Calculated properties

Mn6IrCo (P-6m2), neutral Co-on-Mn antisite (site 2 of 2), 24-atom cell, from the pure elements by HSE06 (remark: doubtful: it includes the strain energy of another functional's geometry) => E<sub>f</sub> -1.3 eV
Sb<sub>2</sub>SeTe<sub>2</sub>, neutral Te<sub>Se</sub> in a sheet, 20 atoms per supercell by HSE06 => calculated widest band gap in the vicinity of the Fermi level 0.985 eV, calculated HOMO-LUMO gap 0.985 eV